At the rev-vdW-DF2 level, the elementary step Ta(NH3)I5* → Ta(NH3)I4* + I* on the N-terminated (10-11) surface of ε-phase TaN (remark: this method puts whole depositions too far uphill) shows a reaction energy at infinite separation of the adsorbed species of -3.50 eV.
According to vdW-DF2, butanal adsorbed on bare Mo(110) (coverage 0.89 per nm², intact) has a shortest bond from adsorbate O to surface Mo of 2.12 Å.
At the DFT-r2SCAN level, cubic Si [Fd-3m] (under equibiaxial tensile strain in the (100) plane, relaxed along the normal) shows an E_strain at 12% biaxial strain of 261.1 meV/atom, an E_strain at 14% biaxial strain of 338.0 meV/atom, an E_strain at 16% biaxial strain of 418.6 meV/atom, an E_strain at 18% biaxial strain of 500.1 meV/atom, an E_strain at 18.5% biaxial strain of 521.1 meV/atom and an E_strain at 19% biaxial strain of 540.1 meV/atom.
At the transition-state theory on PBEsol with r2SCAN+rVV10's prefactor level, a single Cu adatom on Cu(111) with Ge in a quarter of its top layer (remark: not checked against measurements; the added element's arrangement is assumed; only a scale, as the barrier is under 3 kT) shows a surface-diffusion hop rate per path, lowest-barrier direction, 250 °C of 1.1e+11 s⁻¹ and a surface-diffusion hop rate per path, lowest-barrier direction, 400 °C of 1.9e+11 s⁻¹.